Calculated properties

When CdZnOS [P4/nmm] is calculated with r²SCAN, the atomic volume is 16.5 Å3/atom.
When MgLa2HfO6 [R-3] is calculated with HSE (remark: without LO-TO splitting), the highest phonon wavenumber at q = 0 (without LO–TO splitting) is 721 cm-1.